Computed values

With r2SCAN meta-GGA, we obtain for a (111)-oriented surface of PdRb2 in Fm-3m, #225 an ionization potential (IP) of 2.3 eV.

With r²SCAN+rVV10, we obtain for a (010)-oriented surface of InMg2SbTe2 in Pmn21, #31 an ionization potential (IP) of 5.1 eV.